First-principles data

Crystal & Space group & System & Method & Remark & Result \\
\hline
orthorhombic Fe1 Ni2 & Cmmm, No. 65 & - & EAM (force field) & - & volume 10.4 Å³ per atom \\
Ga1 In2 S1 Se2 & - & 2D form, uniaxially strained by +1.5% along a shortest lattice vector & LAK & doubtful & ionization potential 6.37 eV \\
tetragonal As1 B1 Ga2 Sb2 & I$\bar{4}$m2, No. 119 & - & DFT-PBEsol & - & volume 18.9 Å³ per atom \\
trigonal ordered Ga$_{0.75}$Al$_{0.25}$N & P3m1, No. 156 & +1% uniaxial deformation along [0001] & PET-OMat-S (machine-learned potential) & - & energy relative to the unstrained cell 1.139 meV/atom; uniaxial stress, positive in tension 3.273 GPa \\
rhombohedral Al1 In1 O3 & R3, No. 146 & - & DFT-PBEsol & - & mean electron effective mass 0.29 electron masses \\
cubic Ge1 O4 Ti1 & F$\bar{4}$3m, No. 216 & - & rigid-ion Morse (force field) & - & shear modulus (Hill average) 28.65 GPa; Young's modulus (Hill average) 78.68 GPa; elastic constant C11 123.1 GPa; elastic constant C12 93.24 GPa; elastic constant C44 44.27 GPa; Poisson's ratio (Hill average) 0.373 \\
tetragonal Ba2 Hf1 O6 Zr1 & P4/mmm, No. 123 & -1.5% strain along [110], no Poisson relaxation & DFT-PBEsol & - & lowest optical phonon at the zone centre (negative if imaginary) 80.30 cm⁻¹; mean electronic relative permittivity 4.834; long-wavelength refractive index (mean over directions) 2.199 \\
GdOs3Pb2 & P6/mmm & at 3 GPa & DFT-r2SCAN & - & density of states within about 0.2 eV of the Fermi level 0.891 states/eV per atom; spin polarisation near the Fermi level -21.53 %; largest spin moment on one atom 6.762 μB \\